With PBEsol, we obtain for Pb substituting for Ta in monoclinic lanthanum orthotantalate (25% Pb doping) a computed width of the largest electronic gap close to EF of 2.530 eV and a computed HOMO-LUMO energy gap ΔEHL of 0.000 eV.

With r2SCAN, we obtain for the intermetallic MgAg₂Cu(100) surface (space group I4̄m2, no. 119) (9.8 Å slab) a surface energy per unit area of 1.09 J/m².

Calculations on the intermetallic TiAu₂Al(110) surface (space group P4/mmm, no. 123) (8.6 Å slab) with r2SCAN yield a workfunction of 4.38 eV.

With r2SCAN, we obtain for neptunium mononitride (NpN) (space group Fm3̄m, no. 225) an average DOS within approximately ±0.4 eV of the Fermi level of 0.932 states/eV per atom, a spin polarization near EF of 61.33 % and a largest local magnetic moment (spin contribution) of 3.092 μ_B. In the lab, it shows an ordered moment of 1.4 μB (for Np).

With PET-MAD-S 1.6 (machine-learned potential), we obtain for a neutral Mo-on-Pd antisite defect (5-fold site) in MoPd₂Ge₃ (molybdenum palladium germanide) (space group Pmc2₁, no. 26) (24-atom cell, chemical potentials of the pure elements) a formation energy E_f of 1.88 eV.

Calculations on Sc substituting for Ti in TiSn3SSe7 (space group P3m1) (1 in 4) with BEEF-vdW (remark: doubtful) yield a substitution energy E_sub of -0.97 eV.

Calculations on the intermetallic Pt₃In(0001) surface (space group P6₃/mmc, no. 194) (9.2 Å slab) with LDA (remark: doubtful: it includes the strain energy of another functional's geometry) yield a surface energy per unit area of 1.76 J/m².

Calculations on niobium(IV) selenide (NbSe₂) (space group P6₃/mmc, no. 194) with vdW-DF-C09 yield an average DOS within approximately ±0.4 eV of the Fermi level of 0.628 states/eV per atom.

Calculations on Ba₆Ni₂SiO₇ (space group P1, no. 1) (intermediate pair configuration) with r2SCAN (remark: doubtful: the reference from which the result counts may be unsound) yield a pair binding energy (negative = bound) of -1.738 eV.

Calculations on FeCoHfSi2 (space group I-4m2) with BLYP yield an average DOS within approximately ±0.2 eV of the Fermi level of 0.509 states/eV per atom.

Calculations on BaSrZn₂SiSn (space group P3m1, no. 156) with HSEsol yield an average DOS within approximately ±0.4 eV of the Fermi level of 0.226 states/eV per atom.

With HSE06+D3, we obtain for BaAu2F12 (space group P-4m2) a cell length a of 6.292 Å, a cell length c of 6.742 Å, a density of 4.724 g/cc, a ⟨dNN⟩ of 1.961 Å and an average distance from Au to its 6 nearest neighbors of 1.904 Å.

With r2SCAN, we obtain for the (100) face of Be₃ZnO₄ (beryllium zinc oxide) (space group I4̄2m, no. 121) (6.0 Å slab) a surface energy per unit area of 3.25 J/m².

Calculations on the neutral In vacancy (site 5 of 6) in In₆NPAs₄ (space group Pm, no. 6) (24-atom cell, chemical potentials of the pure elements) with HSE06 (remark: doubtful: it includes the strain energy of another functional's geometry) yield a formation energy E_f of 3.08 eV.

Calculations on Pb substituting for Ag (next to 8 Ag and 4 Ga) in intermetallic Ag₆GaSn (space group P4/mmm, no. 123) (1 of 24 replaced) with HSEsol (remark: doubtful) yield an average DOS within approximately ±0.4 eV of the Fermi level of 0.264 states/eV per atom.

Calculations on the neutral Ga vacancy (site 1 of 2) in InGa₂Al₄P₇ (indium gallium aluminum phosphide) (space group Imm2, no. 44) (supercell size: 28 atoms) with N12 yield a computed width of the largest electronic gap close to EF of 0.629 eV and a computed HOMO-LUMO energy gap ΔEHL of 0.000 eV.